HSE06 predicts that the (11-20) surface of InBiTe2 [R3m] (11.0 Å film) has a surface energy γ of 0.25 J/m².
HSE06 gives ZrY4N5 [I4/m, No. 87] a density of states within about 0.4 eV of the Fermi energy of 0.128 states/eV per atom.